formula & space group & system & functional & remark & result \\
\hline
amorphous indium gallium zinc oxide with an atomic ratio of In:Ga:Zn = 3:2:1 & - & O atom (bonded to 3 In and 1 Ga; 3.02 Å from the defect) at an O vacancy with one H 2.0 Å away (charge -1; as H on metal; the missing O was bonded to 3 In and 1 Ga; the metals nearest to the vacant site are Ga at 1.8 Å, In at 1.8 Å, In at 2.2 Å, In at 2.4 Å and Ga at 3.8 Å) & r²SCAN & such values missed their lab check; a learned potential made the glass; it may ionize in a larger cell; metals trap two of the electrons, and in HSE06 such forms are almost never as stable as charge +1 & nuclear quadrupole coupling constant C_Q of ¹⁷O 3.18 MHz; asymmetry parameter η of the electric field gradient tensor 0.39 \\
amorphous indium gallium zinc oxide with an atomic ratio of In:Ga:Zn = 4:1:1 & - & In atom (with a share of the trapped electrons; neighbours O at 2.19, 2.32, 2.33 and 2.62 Å; nearest metal In at 2.94 Å; 1.34 Å from the defect) at an O vacancy (charge 0; the missing O was bonded to 2 In and 1 Ga; nearest metals In at 1.3 Å, In at 1.9 Å, Ga at 2.6 Å, Zn at 3.1 Å and In at 3.9 Å) & LAK on r2SCAN geometries & such values missed their lab check, which had only other elements; a learned potential made the glass; the sign means little, as η is near 1 & ¹¹⁵In nuclear quadrupole coupling constant (C_Q) -367 MHz; asymmetry parameter η of the electric field gradient tensor 0.89 \\
Mo3Si & Pm-3n & randomly placed interstitial O atoms, 12.0 per 100 lattice sites & PBEsol & the interstitials may not be on their most stable site & density of states at the Fermi level 0.53 states/(eV atom) \\
the reaction MoOF4* → MoOF3* + F* on Mo(110) precovered with 3.6 C2H5 per nm² & - & 1.12 nm² cell & r2SCAN+rVV10//rev-vdW-DF2 & the same calculation in rev-vdW-DF2 missed its lab check on clean surfaces' barriers; the barrier may be too high, as the path starts above the reactants' lowest state & saddle-point energy with respect to the gaseous reactant -3.57 eV; E$_{TS}$(covered) − E$_{TS}$(clean), both relative to the gas phase 0.53 eV \\
amorphous indium gallium zinc oxide with an atomic ratio of In:Ga:Zn = 1:1:2 & - & O atom (neighbours Ga at 1.86 Å (which has 4 O), In at 2.07 Å (6 O), In at 2.09 Å (5 O)), pristine, quenched model 8 & LAK ΔSCF on r2SCAN geometries & not checked against measurements; a learned potential made the glass & ΔE$_B$(O 1s) with respect to the pristine-film O average 0.23 eV \\
the reactant complex of the gas-phase ligand exchange Ga(C2H5)3 + SiCl(CH3)3 → Ga(C2H5)2Cl + Si(CH2CH3)(CH3)3 & - & singlet & ωB97X-D3(BJ) & - & S − ΣS(free reactants) at 298 K, 1 bar -172.0 J/(mol K); total Hirshfeld charge of the reactant 1 fragment -0.19 e \\
low-density a-InGaZnO$_4$ (ρ = 4.75 g/cm³) & - & O atom (bonded to 1 In, 2 Ga and 1 Zn; to 1 In and 2 Ga without the defect; 2.68 Å from the defect) at an O vacancy (charge +2; the missing O was bonded to 2 Ga and 2 Zn; nearest metals Ga at 1.7 Å, Zn at 2.1 Å, Ga at 2.5 Å, Zn at 2.7 Å and Ga at 3.1 Å) & r²SCAN & such values missed their lab check; a learned potential made the glass; includes a lasting rearrangement of the glass & nuclear quadrupole coupling constant C_Q of ¹⁷O 5.01 MHz; asymmetry parameter η of the electric field gradient tensor 0.33 \\
platinum diffusion along the CSL heterointerface of Cu(111) and Ta-terminated TaN(0001) in the WC structure & - & coincidence-site match of 4:3 surface cells, θ = 30°, TaN strain -0.6%, -0.6% & PBEsol & the same calculation in r2SCAN missed its lab check; an idealized interface & energy penalty for substitutional occupancy by Pt relative to its most stable state there 0.00 eV; relative stability of the Pt_Cu–V_Cu pair (energy above the most stable Pt state there) 0.58 eV \\
reaction Ni(CH2CHCH2)(Cp)* → Ni(cyclo[CCHCHCHCH])(CH2CHCH2)* + H* on Al/Ni-terminated NiAl(110) precovered with 4.3 C2H5 per nm² & - & surface cell area 0.94 nm² & rev-vdW-DF2 & this method missed its lab check on clean surfaces' barriers; the layer rearranges into a higher form than its reference, and a lower one may exist & E$_{TS}$ − E$_{IS}$, with the adsorbed reactant as initial state 1.11 eV; saddle-point energy with respect to the gaseous reactant 0.73 eV; E$_{TS}$(covered) − E$_{TS}$(clean), both relative to the gas phase 0.54 eV \\
aqueous [Ta(C3H2O4)(C3H3O4)(OH)3]⁻ & - & distorted octahedral, singlet, ligand bound by 3 carboxyl O, protonated at carboxyl O; ligand, in any protonation state: malonate & B3LYP-D4/C-PCM with no outer waters & - & highest harmonic vibrational frequency 3816 cm-1 \\
Ru(0001), with a quarter layer of O in hcp hollows (2×2) & - & band of the Mo-Cl stretch of Cl bonded to Mo and Ru (one mode per cell) at the reacting site after the step MoO2Cl2 → MoO2Cl* + Cl*, 1.0 nm² cell & rev-vdW-DF2 & such values missed their lab check in r2SCAN+rVV10; the product may have lower forms & harmonic vibrational wavenumber ν̃ 310 cm-1 \\
the reaction C2H6* → C2H5* + H* on Rh(100) & - & - & harmonic transition-state theory on RPBE//rev-vdW-DF2 & - & log10 of the site-normalized backward rate constant in s⁻¹ at unit coverages, 300 °C 9.2; log10 of the reaction probability per incident gas molecule at 300 °C -9.3 \\
theta-Al$_2$O$_3$ & - & Si substituting for Al complexed with Hf substituting for Al, ground-state configuration in each charge state & HSE06 & the supercell may bias an open shell's anisotropy; not checked against measurements & hydrostatic strain-induced shift in formation energy for charge state q = -1 at ΔV/V = -1.5%, with E$_F$ at the valence band maximum 265 meV; hydrostatic strain-induced shift in formation energy for charge state q = -1 at ΔV/V = +1.5%, with E$_F$ at the valence band maximum -262 meV; ΔE$_{form}$ (-2% biaxial strain, (001) plane, q = -1, E$_F$ at VBM) 288 meV; ΔE$_{form}$ (+2% biaxial strain, (001) plane, q = -1, E$_F$ at VBM) -240 meV; formation energy change ΔE$_{form}$ at the VBM for defect charge -1 (uniaxial stress ∥ [100], -1% strain) -19 meV; formation energy change ΔE$_{form}$ at the VBM for defect charge -1 (uniaxial stress ∥ [100], +1% strain) 25 meV \\
hydroxylated ($\bar{1}$11)-oriented monoclinic HfO$_2$ surface with 2.3 × 10¹⁴ terminal and 2.3 × 10¹⁴ bridging OH per cm² & - & band of the C-H stretch of CH2 bonded to Al and C (the higher in wavenumber of 2 such; one mode per cell) at the reacting site after the step O-H* + AlEt3 → O-AlEt2* + C2H6, cell area 1.3 nm² & rev-vdW-DF2 & not checked against measurements; the product may have lower forms & absolute IR intensity A per cell (E-field perpendicular to the surface) 8.8 km/mol \\
hydroxylated anatase TiO$_2$(001) slab with 4.7 terminally bound OH per nm² of surface & - & I atom (in I3Ti; bonded to Ti; accepting an H bond from O; one of 3 alike) of the adsorbed product of the step O-H* + TiI4 → O-TiI3* + HI, at a coverage of 0.78/nm² & HSE06 ΔSCF on r2SCAN+rVV10 geometries & its lab check passed, but had no case like this; the real surface's full reconstruction is left out; the product may have lower forms & E$_B$(I 3d5/2) (adsorbate-free surface E$_{vac}$ = 0, calibrated to one experimental line) 624.44 eV \\
wurtzite AlN & P6$_3$mc & Mg substituting for Al complexed with Mg substituting for Al, Q = -1, S = 1/2, point group ~Cs & PBEsol on HSE06 geometries & - & total net spin on aluminum atoms 0.01 electrons; total net spin on magnesium atoms 0.03 electrons; total net spin on nitrogen atoms 0.96 electrons \\
Ni2Al3 & P-3m1 & interstitial P, P takes a site of Al and pushes that atom out, under 1 bar each of PH3 and H2, if no compound forms & r2SCAN+rVV10 on rescaled r2SCAN geometries & not checked against measurements & common logarithm of the equilibrium P-to-host atom ratio in solid solution at 100 °C -7.0; common logarithm of the equilibrium P-to-host atom ratio in solid solution at 400 °C -3.5 \\
gaseous Li(dmae) & - & name: (2-dimethylaminoethoxo)lithium & binary-encounter-Bethe (BEB) theory on G0W0 levels//ωB97X-D3(BJ) & this method missed its lab check & maximum total ionisation cross section by electron impact 18.3 Å² \\
(101)-oriented alpha-cristobalite SiO$_2$ with 4.9 Q3 Si-OH surface sites per nm² & - & band of the symmetric Mo-Cl stretch of Cl bonded to Mo (one mode per cell) at the reacting site before the step O-MoCl4* + BEt3 → O-MoEtCl3* + BEt2Cl (earlier: MoCl5 binds at O-H and loses Cl as HCl), cell area 1.6 nm² & rev-vdW-DF2 & such values missed their lab check in r2SCAN+rVV10; less sure, as it couples to atoms that were held & harmonic vibrational wavenumber ν̃ 391 cm-1 \\
bixbyite In2O3 & Ia-3 & C on O's site next to F on O's site, charge 0, spin 1/2, about C1 symmetry, nucleus: In with 1 C at 2.11 Å and 4 O at 2.14 to 2.28 Å, 2.11 Å from the atom with the most spin & r2SCAN on HSE06 geometries & this charge is never the stable one; the isotropic part lacks core polarization & isotropic part of the ¹¹⁵In hyperfine interaction -236 MHz; anisotropic ¹¹⁵In hyperfine interaction constant b (A∥ = a + 2b) 9.77 MHz \\
the reaction NiHCl* + H* → NiCl* + H2* on Ni(111) & - & - & r2SCAN+rVV10//rev-vdW-DF2 & the same calculation in rev-vdW-DF2 missed its lab check & ΔE‡ from the separately adsorbed reactants 1.17 eV \\
Al$_2$Pt & Fm$\bar{3}$m & V_Al–Br complex, Br adjacent to 4 Pt and 6 Al & RPBE on rescaled r2SCAN geometries & not checked against measurements; the lowest interstitial has a host atom off its site, which may take a high barrier to reach; in the undisturbed crystal it would dissolve less, bind to vacancies much more strongly and perhaps move faster & interstitial Br–vacancy binding energy without zero-point correction (positive = attractive) 0.94 eV; E$_b$(Br–vacancy) for interstitial Br (positive = bound, incl. r²SCAN ZPE) 0.93 eV \\
an extra N atom in amorphous TiN & - & in one cell, at the highest saddle of the easiest endless path, with nearby atoms N 1.72, Ti 1.92, Ti 2.04, Ti 2.14 Å away & r²SCAN & a learned potential made the glass & Bader effective charge of N -1.20 e; estimated partial volume per N atom 6.6 Å3; largest single-atom displacement in the host matrix (species: Ti) 1.10 angstrom \\
gaseous MoCl2(NCMe)2 & - & name: bis(acetonitrile)dichloromolybdenum & ωB97M-V//ωB97X-D3(BJ) & not checked against measurements & anion VDE (rearranged anion structure) 3.12 eV \\